DFT results

gaseous AsMe2(OiPr)⁺ (doublet, cation of: isopropoxydimethylarsine) was studied in ωB97X-D3(BJ), where its highest Hirshfeld spin population on one methyl ligand equals 0.11 and its Hirshfeld spin population on the isopropoxo ligand equals 0.20.